[HISS] Nb3MoCN2 [#71], (100) face, slab thickness = 4.4 Å: calculated E_g = 0.00 eV
[PBEsol+DMFT] strontium ruthenium hydride Sr2RuH6 [#225], (111) face, slab thickness = 13.0 Å: calculated E_g = 2.55 eV
[vdW-DF3-opt1] MgScRhPd intermetallic [#216], (110) face, slab thickness = 6.7 Å: calculated E_g = 0.00 eV
[optPBE-vdW] In2Ga2STe5 [Cm], (010) surface, 4.2 Å film: calculated E_g = 1.20 eV
[GGA-PBEsol] PdNiCuIn2 intermetallic [#156]: calculated E_g = 0.00 eV
[OFR2] Ca2Zn2PS2Cl [#44]: calculated E_g = 0.79 eV
[HSE06 hybrid DFT] MgAgCuIn intermetallic [#216], (110) face, slab thickness = 4.6 Å: calculated E_g = 0.00 eV
[DFT-LDA] Zr2NbCN2 [#139], (001) face, slab thickness = 13.7 Å: calculated E_g = 0.00 eV
[GGA-PBEsol] MgBe2Zn2S5 [R3m], (11-20) surface, 5.5 Å film: calculated E_g = 2.42 eV
[BEEF-vdW] ordered In0.8Al0.2As [#82], (100) face, slab thickness = 4.7 Å: calculated E_g = 0.00 eV
[PBEsol+DMFT] VW2CN2 [#187]: calculated E_g = 0.00 eV
[r2SCAN meta-GGA] strontium palladium zinc germanide SrPdZnGe2 [#119], (100) face, slab thickness = 8.5 Å: calculated E_g = 0.00 eV